{"formula": "dipolar dissociation (DD) of an isolated SnCl3(NiPr2) molecule by electron impact to give SnCl3⁻ and isomerized NiPr2⁺", "xc": "r2SCAN-D4//ωB97X-D3(BJ)", "remark": "not checked against measurements", "thermochemical reaction threshold ΔE(0 K) [eV]": 3.48}